First-principles data

* ordered GaP₀.₅Sb₀.₅ (space group Pmn2₁), (100)-oriented surface, slab thickness = 8.3 Å: PBE surface energy γ 0.38 J m⁻²
* AlInMgO₄ (space group R3m), In_{Al}[0], 28-atom cell, chemical potentials of the pure elements: PBE formation energy E_f 4.20 eV
* TiSiO4 (space group P2): PBE E_f -2.84 eV/atom
* AlInO₃ (space group P6₃/mmc), Si_{Al}, 1 out of 6: PBE theoretical max. energy gap near E_F 1.907 eV, theoretical electronic gap between occupied and empty levels 0.000 eV
* Ga2Al3Sb5 (space group Cm), neutral Sb vacancy (site 2 of 5), 30-atom cell, from the pure elements: WC (remark: doubtful: it includes the strain energy of another functional's geometry) formation energy E_f 3.41 eV
* zincblende Si₀.₅Ge₀.₅ (space group F4̄3m), (110)-oriented surface, slab thickness 7.9 Å, H-passivated: PBEsol conduction band minimum below the vacuum level 3.41 eV
* ordered Hf₀.₅Ti₀.₅O₂ (space group P4̄2₁m), (100)-oriented surface, slab thickness = 7.0 Å: LDA conduction band minimum below the vacuum level 5.29 eV
* ordered Sn₀.₅Ge₀.₂₅Si₀.₂₅O₂ (space group C2), Liᵢ[0], 24-atom cell, chemical potentials of the pure elements: MACE-MPA-0+D3(BJ) (machine-learned potential) formation energy E_f -0.78 eV
* ordered Rb₀.₅Na₀.₅Cl₀.₅I₀.₅ (space group P4mm), (110)-oriented surface, slab thickness = 9.7 Å: SCAN E_vac − E_VBM 5.99 eV
* Ag₆SbAsO₈ (space group P23): LDA density of electronic states g(E) within roughly 0.4 eV on either side of the Fermi level 0.344 states/eV per atom, alloy formation enthalpy from the P4̄3n parent compounds Ag₃AsO₄ and Ag₃SbO₄ 5.659 meV per atom
* Al₄YN₅ (space group R3̄m), C_{N} (site 1 of 3), 20% C-doped: PBEsol lattice constant a 2.985 Å, unit-cell parameter c 37.66 Å, mean dopant–neighbour distance over the 6 closest atoms 2.270 Å, change in cell volume per atom 2.468 %
* Al3BN4 (space group Cmc21), neutral Al interstitial, 32-atom cell, from the pure elements: PET-OMat-S+D3(BJ) (machine-learned potential) formation energy E_f 5.62 eV
* Ti₃SrBa₂O₉ (space group P4mm), Ga_{Ti} (site 2 of 3), 1 out of 6: optB86b-vdW (remark: doubtful: the moment doesn't fit the electron count, so bands are partly filled on this k-mesh) M_tot per cell 0.524 μ_B, largest atomic spin magnetic moment 0.060 μ_B
* GeSb2S2Te2 (space group R3m): rev-vdW-DF2 cell volume per atom 27.1 Å³/atom
* Ga₂Y (space group P6/mmm), (112̄0)-oriented surface, slab thickness = 6.3 Å: PBEsol electron work function 4.24 eV
* LiCaN (space group Pnma), (010) surface, 5.4 Å film: MACE-MPA-0 (machine-learned potential) surface energy γ 1.06 J m⁻²